Simulation summary

When triclinic Na3LiWO5(011) surface (space group No. 2) is calculated with r2SCAN, the surface energy per unit area is 0.6 J m⁻².

We ran r2SCAN on the (100) surface of La4Co2Sn5 (space group C2/m) and found that its electron work function is 3.4 eV.